PET-MAD-S 1.6 (machine-learned potential) run on K₂LiYI₆ (R3) finished: shear modulus (Hill average) = 3.63 GPa, Young's modulus (Hill average) = 10.03 GPa, elastic constant C11 = 23.07 GPa, elastic constant C12 = 14.88 GPa, elastic constant C13 = 8.83 GPa, elastic constant C33 = 17.26 GPa
AM05 run on ordered Cd₀.₂Zn₀.₈S₀.₂Te₀.₈ (Imm2) finished: mean electron effective mass = 0.09 electron masses
LDA run on ordered Hg₀.₅Zn₀.₅S₀.₅Se₀.₅ (R3m), -1% biaxial strain in the (0001) plane finished: energy relative to the unstrained cell = 1.524 meV/atom, mean in-plane stress, positive in tension = -1.058 GPa
r2SCAN run on bcc vanadium metal finished: density = 6.371 g/cm³, mean distance to the nearest neighbour = 2.584 Å, lattice constant a = 2.983 Å, mean distance from V to its 8 nearest neighbours = 2.584 Å [experimental value: density = 6.022 g/cm³ (cubic, 298 K), a = 3.024 Å (bcc, 298 K, average of selected determinations)]
HSE06 run on ordered In₀.₅Al₀.₅P₀.₅Sb₀.₅ (R3m) finished: theoretical smallest direct gap = 0.347 eV
HSE06+D3(BJ) run on SeOF2 (Pca21) (remark: without LO-TO splitting) finished: highest zone-center phonon frequency = 988 cm⁻¹
PBEsol run on ZrNbMo (Imma) finished: bulk modulus = 175 GPa
PBEsol run on Sc6Bi2SbS3 (C2/m), +1.6% uniaxial strain along [010], other dimensions held (remark: without LO-TO splitting) finished: highest zone-center phonon frequency = 312 cm⁻¹
r2SCAN run on BeZn₃S₂Se₂ (R3m) finished: mean electron effective mass = 0.19 electron masses
MACE-MPA-0 (machine-learned potential) run on SrNiCuGa (R3m) finished: bulk modulus = 50 GPa
HSE06 run on Fr₂RhF₅ (P4/mmm), -3% biaxial strain in the (001) plane finished: theoretical band gap = 2.36 eV
BEEF-vdW run on Sn2S3Te (P3m1) finished: density of states within about 0.2 eV of the Fermi level = 0.295 states/eV per atom
SG4 run on BaPdInSn₂ (I4mm) finished: formation energy = -0.67 eV per atom
PBEsol run on Sc₃AlSi₂ (Immm) finished: volume = 18.3 Å³ per atom
GW (G0W0 from PBE) run on Sr₄SnTe₅ (I4/mmm), +1.5% uniaxial strain along [001], other dimensions held finished: theoretical band gap = 1.22 eV
HISS run on CZSiS (Pmn2₁) finished: theoretical band gap = 3.25 eV [experimental value: band gap = 3.25 eV (orthorhombic, wurtzite-derived)]